## water-solvated [Sc(HO<sub>2</sub>)<sub>3</sub>(H<sub>2</sub>O)<sub>3</sub>] complex, dodecahedral, singlet, ligand bound by 3 O and 2 OH, protonated at O and coordinated O ×2; ligand, in any protonation state: peroxide
ωB97M-V/SMD//B3LYP-D4 with 12 explicit outer waters results
total intrinsic atomic orbital (IAO) charge on the outer waters: 0.13 e

## monoclinic HfO<sub>2</sub> [#14], hafnium-site yttrium (YHf)
HSE results
remark: the host's gap may be too narrow; not checked against measurements
ε(1-/1+) − E<sub>v</sub>: 0.80 eV
E<sub>c</sub> − ε(1-/1+): 4.89 eV

## Cu monomer on Mo(100)
transition-state theory on RPBE with PBEsol's prefactor results
remark: the same calculation in r2SCAN+rVV10 missed its lab check on barriers; probably depends on the cell's size; the prefactor is assumed, and may be tenfold off
rate per path of the adatom exchange mechanism with a surface-layer atom at 25 °C: 1.4e-06 s⁻¹
rate per path of the adatom exchange mechanism with a surface-layer atom at 100 °C: 0.0071 s⁻¹
rate per path of the adatom exchange mechanism with a surface-layer atom at 250 °C: 120 s⁻¹
rate per path of the adatom exchange mechanism with a surface-layer atom at 400 °C: 27000 s⁻¹

## H interstitial in amorphous In-Zn-O (In:Zn = 1:3), site-averaged, Fermi level at the conduction band minimum (n-type limit), ½H<sub>2</sub> reference
HSE results
remark: a learned potential made the glass; not checked against measurements; some of its traps are shallow in r2SCAN, and may ionise in a larger cell
formation energy in charge state -1: 1.14 eV
ΔE<sub>f</sub> for q = -1, considering only hydridic H for q = -1: 1.36 eV

## gaseous Se(SiMe3)Cl, name: chloro(trimethylsilyl)selenium
ωB97X-D3(BJ) results
distance between the selenium and silicon atoms: 2.296 Å
distance between the selenium and chlorine atoms: 2.172 Å
Cl–Se–Si valence angle: 95 degrees

## a free-standing (11-20) film of 6 cation layers cut from α (corundum, R-3c) Al2O3, indexed on a 4.8 × 4.8 × 13.0 Å cell, in-plane lattice relaxed, with areas as cut, bare
r²SCAN on r²SCAN+rVV10 geometries results
remark: not checked against measurements
specific surface energy (mean of both faces): 2.27 J/m2
energy relative to the bulk α (corundum, R-3c) phase: 419.6 meV per cation
unsigned vacuum potential jump ΔV<sub>vac</sub> between opposite faces: 0.00 eV

## polar orthorhombic (Pca21) Hf0.5Zr0.5O2 with Fe on 18.8% of the cation sites and compensating vacancies on 4.69% of the O sites, stress-free, one quasi-random Hf13Zr13Fe6O61 cell, single domain, axis 1 the long one and 3 along the polarization as counted from fluorite
r²SCAN+rVV10 results
remark: not checked against measurements; an electronic state is unsure
e<sub>33</sub>: -1.53 C m⁻²
e<sub>31</sub>: -1.27 C m⁻²
e<sub>32</sub>: -1.33 C m⁻²
e<sub>15</sub>: -0.18 C m⁻²
e<sub>24</sub>: 0.57 C m⁻²

## gas-phase insertion pathway from ZrCl<sub>4</sub> + SiH<sub>2</sub> to Zr(SiH<sub>2</sub>Cl)Cl<sub>3</sub>
r²SCAN-D4//ωB97X-D3(BJ) results
remark: the same calculation in ωB97M-V missed its lab check on transition metals' reaction enthalpies; the bond is only partly broken in the product
298 K reaction enthalpy: -146.1 kJ/mol

## a-InGaZnO (In:Ga:Zn = 2:1:1), O atom (bonded to 4 In; 2.63 Å from the defect) at an O vacancy holding one H (charge +1; as H on metal; the missing O was bonded to 3 In and 1 Zn; nearest metals In at 1.9 Å, In at 2.2 Å, In at 2.3 Å, Ga at 3.5 Å and Zn at 3.5 Å)
r²SCAN results
remark: such values missed their lab check; a learned potential made the glass; includes a lasting rearrangement of the glass
¹⁷O C_Q: 3.95 MHz
asymmetry η<sub>Q</sub> of the quadrupole coupling tensor: 0.70

## In-Ga-O in the amorphous phase (In:Ga at. ratio 3:1), In atom (bonded to 5 O and 1 H; to 5 O without the defect; 2.18 Å from the defect) at interstitial H (charge -1; as H on metal; nearest metals In at 1.8 Å, In at 2.2 Å, In at 2.5 Å, In at 3.0 Å and In at 3.1 Å)
HSE06 on r²SCAN geometries results
remark: such values missed their lab check, which had only other elements; a learned potential made the glass; usually not the lowest form at this charge
¹¹⁵In C_Q: 369 MHz

## Si dangling bond (backed by two Ge and one O) with P in place of the Si near the interface of HfO2/SiO2 on Si0.75Ge0.25(001) strained to Si, 0.4 Å into the Si<sub>0.75</sub>Ge<sub>0.25</sub> from interface 4, lower (001) face of Si<sub>0.75</sub>Ge<sub>0.25</sub> against SiO<sub>2</sub>
r²SCAN results
remark: one site in one model; not checked against measurements
passivation reaction energy (negative if exothermic) exchanging atoms with black P and Si (Fermi level at mid-gap of Si0.75Ge0.25): -0.30 eV

## gaseous Ir(chd)I, chd: 1,3-cyclohexadiene
ωB97X-D3(BJ) results
electric dipole magnitude: 4.59 D

## surface reaction CH<sub>2</sub>CHC_ads → CHCHC_ads + H_ads on single-crystal Ni(111)
rev-vdW-DF2 results
remark: this method missed its lab check
activation energy (E<sub>a</sub>) relative to the adsorbed reactant state: 0.52 eV

## monoclinic (P21/c) ZrO2 with Mn on 9.38% of the cation sites and compensating vacancies on 4.69% of the O sites, stress-free, one quasi-random Zr29Mn3O61 cell
HSE results
remark: not checked against measurements
mean optical dielectric constant: 4.40

## the gas-phase dissociative ionization e⁻ + W(CO)2(PH3) → W(CO)(PH3) + CO⁺ + 2 e⁻
ωB97M-V//ωB97X-D3(BJ) results
remark: not checked against measurements
0 K thermochemical threshold energy: 16.74 eV

## N_O in amorphous In-Zn oxide (In:Zn = 5:1), at an O site originally bonded to Zn at 2.04 Å, In at 2.27 Å, In at 2.32 Å, In at 2.43 Å, In at 2.53 Å
HISS results
remark: a learned potential made the glass; not checked against measurements, and a related check on crystals missed; a single hole may be bound too weakly; one site in one model
defect correlation energy U_eff: -0.07 eV

## bare W(110) versus amorphous Si3N4 with 4.3 NH2 and 4.3 NH per nm², initial uptake of Mo(CO)6 after the inhibitor 1-hexyne (100 Pa; a full layer wherever it stays), precursor at 10 Pa
transition-state theory on optB88-vdW//r²SCAN+rVV10 (no better than guessing on published processes) results
remark: r2SCAN+rVV10 missed its lab check on sticking probabilities; first steps on ideal surfaces, not a film's selectivity; one patch of a glass that a learned potential made; the slab has a lower form; this approach missed its lab check on selectivity; uptake on W(110) is rough
lg of the substrate-to-substrate uptake rate ratio, W(110) divided by Si<sub>3</sub>N<sub>4</sub>, T = 150 °C: -48.7
lg of the substrate-to-substrate uptake rate ratio, W(110) divided by Si<sub>3</sub>N<sub>4</sub>, T = 250 °C: -39.8
lg of the substrate-to-substrate uptake rate ratio, W(110) divided by Si<sub>3</sub>N<sub>4</sub>, T = 350 °C: -33.8

## the gas-phase dissociation ZnMe(OH) → Zn(OH) + CH3
B2GP-PLYP-D3(BJ)//ωB97X-D3(BJ) results
remark: not checked against measurements
BDE at 0 K: 3.16 eV

## dissociation of adsorbed AlH(N(CH<sub>3</sub>)<sub>2</sub>) into adsorbed AlH and adsorbed N(CH<sub>3</sub>)<sub>2</sub> on Al/Co-terminated CoAl(110)
optB88-vdW//rev-vdW-DF2 results
remark: the same calculation in rev-vdW-DF2 missed its lab check
activation energy (E<sub>a</sub>) relative to the adsorbed reactant state: 1.21 eV

## SiO<sub>2</sub>(101) (α-cristobalite, 4.9 single silanols/nm²), gain peak (mostly the C-H stretch of CH bonded to two C and Ru) in the infrared difference spectrum (after less before, reacting groups only, field normal to the surface, 20 cm-1 line width) of the step O-H* + RuCp2 → O-Ru(C5H5)* + CpH, 1.6 nm² per periodic cell
r²SCAN+rVV10 results
remark: such values missed their lab check in r2SCAN+rVV10; the product may have lower forms
harmonic vibrational wavenumber ν̃: 3216 cm⁻¹

## two-atom system of uncharged Si and W in free space, lowest electronic state obtained, classical binary collision, repulsive part of the potential only, energy in the centre-of-mass frame
scalar-relativistic ωB97M-V results
remark: not checked against measurements
momentum-transfer cross section at 100 eV: 3.93 Å²
momentum-transfer cross section at 300 eV: 2.41 Å²
momentum-transfer cross section at 1000 eV: 1.25 Å²
momentum-transfer cross section at 3000 eV: 0.637 Å²

## a stack of α-In2Se3 (fourfold side up), α-In2Se3 (fourfold side down) and α-In2Se3 (fourfold side down) (bottom to top) in AcBbA BaAcB AbBcA stacking, sites lettered from the bottom, anions in capitals
rev-vdW-DF2 with spin-orbit coupling results
remark: not checked against measurements; rough, as the gap is nearly or fully closed
atom-averaged electrostatic potential of layer 2 minus that of layer 1 (counting from the bottom): 165.7 mV
atom-averaged electrostatic potential of layer 3 minus that of layer 2 (counting from the bottom): -755.5 mV

## Si at the Σ11 (113)[1-10] symmetric tilt grain boundary in fcc Al, substitutional solute on the Al site, 1.08 atoms nm⁻²
LAK + Landauer transport results
remark: the same calculation in r2SCAN missed its lab check on pure metals' clean boundaries; may not be converged
increase in resistance-area product over the clean boundary: 0.002 fΩ m²
areal resistance: 0.363 fΩ m²
1 − T̄ (T̄ = mean electron transmission probability): 33.8 %
conductance per area from the Landauer formula: 0.9327 ×10¹⁵ S/m²

## gas-phase dissociative ionization e⁻ + TeMe(SiH3) → TeMe + SiH3⁺ + 2 e⁻
B2GP-PLYP-D3(BJ)//ωB97X-D3(BJ) results
remark: not checked against measurements
0 K thermochemical threshold energy: 10.61 eV